{"formula": "VO", "sg": "P63/mmc", "xc": "r2SCAN+U", "calculated E_g [eV]": 1.92}
{"formula": "GaO(OH)", "sg": "I41md", "xc": "HSE06", "calculated E_g [eV]": 4.83, "measured": "GaO(OH) (α, Pnma): optical gap = 5.27 eV (direct allowed transition, sol-gel dip-coated film on quartz, UV-VIS absorption)"}
{"formula": "Li2ZnTiO4", "sg": "I-4, No. 82", "xc": "HSE06", "calculated E_g [eV]": 5.91}
{"formula": "Si4BiAs5", "sg": "Cm, No. 8", "xc": "r2SCAN+rVV10", "calculated E_g [eV]": 1.26}
{"formula": "Li2Mg(CO3)2", "sg": "R3, No. 146", "xc": "HSE06", "calculated E_g [eV]": 5.82}
{"formula": "BST50 (BaSrTi2O6)", "sg": "Cm, No. 8", "xc": "HSE06", "calculated E_g [eV]": 3.71, "measured": "Ba0.5Sr0.5TiO3 (alloy, Pm-3m): optical gap = 3.05 eV (film, spin-coated at 5500 rpm on Si, annealed at 850 C, Tauc plot from reflectance)"}
{"formula": "Ca3Si4", "sg": "P-3m1, No. 164", "xc": "r²SCAN", "calculated E_g [eV]": 0.00, "measured": "Ca3Si4 (P63/m): band gap = 0.63 eV (indirect; film composition close to Ca3Si4)"}
{"formula": "BaSn2", "sg": "P-3m1, No. 164", "xc": "HSE06", "calculated E_g [eV]": 0.00}
{"formula": "BaSrBi", "sg": "I4/mmm", "xc": "r2SCAN+rVV10", "calculated E_g [eV]": 0.00}
{"formula": "ScInS3", "sg": "C2/m", "xc": "HSE06", "calculated E_g [eV]": 2.14}
{"formula": "sodium periodate (NaIO4)", "sg": "P21212, No. 18", "xc": "HSE06", "calculated E_g [eV]": 1.75}
{"formula": "EuAu2Si2", "sg": "I4/mmm, No. 139", "xc": "r²SCAN", "calculated E_g [eV]": 0.00}